Computed values

HCOOH* → COOH* + H* on Rh(111) already carrying 9.9 × 10¹⁴ F adatoms/cm², surface cell area 1.01 nm²
functional: rev-vdW-DF2
remark: this method missed its lab check on clean surfaces' barriers; the barrier may be too high, as the path starts above the reactants' lowest state; any barrier to entering the layer is left out
apparent activation energy relative to the gas-phase reactant: -0.36 eV

reaction Al(CH3)3* → Al(CH3)2* + CH3* on Al-terminated RuAl(100) precovered with 3.1 (Cp) per nm², surface cell area 1.61 nm²
functional: RPBE//rev-vdW-DF2
remark: the barrier may be far too high, as the path may not begin at the reactant's lowest pose
apparent activation energy relative to the gas-phase reactant: 2.80 eV

reaction Ir(Me-amd)(CO)2* → Ir(Me-amd)(CO)* + CO* on Ir(111) precovered with 11.2 Al per nm², 1.61 nm² cell, Me-amd: N,N'-dimethylacetamidinate
functional: optB88-vdW//rev-vdW-DF2
remark: the same calculation in rev-vdW-DF2 missed its lab check on clean surfaces' barriers; the barrier may be far too high, as the path may not begin at the reactant's lowest pose; the surface itself rearranges; the search may have missed a lower arrangement of the layer
apparent activation energy relative to the gas-phase reactant: -2.52 eV

decomposition of surface-bound CH3CH(CH3)OH to surface-bound CH3CH(CH3)O and H on Ru(0001) with 2.0 coadsorbed CH2CHCHCH2 per nm², surface cell area 1.02 nm²
functional: RPBE//rev-vdW-DF2
remark: any barrier to entering the layer is left out
apparent activation energy relative to the gas-phase reactant: 0.98 eV